- amorphous InGaZnO4 of low density (4.75 g/cm³), Zn atom (neighbours O at 1.83 and 2.09 Å; H at 1.63 Å; nearest metal In at 2.76 Å; 1.63 Å from the defect) at an O vacancy holding one H (charge 0; as H on metal; the missing O was bonded to 2 In and 1 Zn; nearest metals Zn at 1.7 Å, In at 2.3 Å, In at 2.4 Å, Ga at 3.2 Å and Ga at 3.7 Å): r²SCAN (remark: not checked against measurements; a learned potential made the glass; the isotropic part lacks core polarization; this form is never the stable one in HSE06) ⁶⁷Zn Fermi contact coupling constant -1.0 MHz, ⁶⁷Zn hyperfine tensor eigenvalue closest to zero -5.3 MHz, intermediate-magnitude principal value of the ⁶⁷Zn hyperfine tensor -7.4 MHz, ⁶⁷Zn hyperfine principal value (largest in magnitude) 9.8 MHz